{"formula": "ScCo₃C", "sg": "Pm3̄m, #221", "case": "dilute-limit Cu incorporation", "xc": "DFT (r2SCAN)", "remark": "it replaces Co; with a chemical potential of 0.0 eV for the replaced atom", "solution energy relative to the elemental solute [eV]": 0.65}
{"formula": "rutile-type ruthenium dioxide", "case": "dilute-limit W incorporation", "xc": "DFT (r2SCAN)", "remark": "it replaces Ru; with a chemical potential of -1.38 eV for the replaced atom", "solution energy relative to the elemental solute [eV]": -5.09}
{"formula": "Ce₂PtIn₈", "sg": "P4/mmm, #123", "case": "dilute-limit Si incorporation", "xc": "DFT (r2SCAN)", "remark": "it replaces In; with a chemical potential of -0.26 eV for the replaced atom", "solution energy relative to the elemental solute [eV]": 0.50}
{"formula": "Zr₃CuO", "sg": "Cmcm, #63", "case": "dilute-limit Si incorporation", "xc": "DFT (r2SCAN)", "remark": "it replaces Cu; with a chemical potential of -0.34 eV for the replaced atom", "solution energy relative to the elemental solute [eV]": -1.99}